Simulation summary

- magnesium oxide (MgO), palladium replacing magnesium (Pd_Mg), most stable geometry for each charge state: DD-r²SCAN (remark: not checked against measurements) relaxation volume ΔV_rel of the -1 charge state, Fermi energy at the valence band edge 10.5 Å3, trace of the relaxation volume tensor for q = -1, E_F at the CBM 0.2 Å3
- zinc-blende SiGe [F-43m], Sn on Ge's site, an ordered alloy, in its lowest form at each charge: DD-r²SCAN (remark: the same atoms are lower as another defect; not checked against measurements) V_rel (q = 0) 10.7 Å3, formation energy sensitivity to equibiaxial tensile strain in the (001) plane for the defect with charge 0, ∂E_form/∂ε -75 meV/%, formation energy change per unit tensile strain under [110] uniaxial stress, defect charge 0 -36 meV/%
- gallium nitride (GaN), iron at an interstitial site (Fe_i), most stable geometry for each charge state: HSEsol (remark: not checked against measurements) relaxation volume ΔV_rel of the +2 charge state, Fermi energy at the valence band edge 12.1 Å3, trace of the relaxation volume tensor for q = +2, E_F at the CBM 23.9 Å3, sensitivity of the defect formation energy to biaxial tensile strain in the (001) plane, charge state +2, electron chemical potential at the VBM -324 meV/%, rate of change of the formation energy with uniaxial-stress tensile strain along [100], q = +2, Fermi energy at the valence band edge, lowest value over orientations -119 meV/%, maximum strain derivative of the defect formation energy over orientations, uniaxial tension along [100], charge state +2, Fermi level at the VBM -103 meV/%
- copper dialuminide (CuAl2) [I4/mcm], Ar at a vacancy trap on the Al sublattice, Ar coordinated by 11 Al and 4 Cu: r2SCAN meta-GGA (remark: rough, from a coarse k-mesh) relaxation volume 17.1 Å3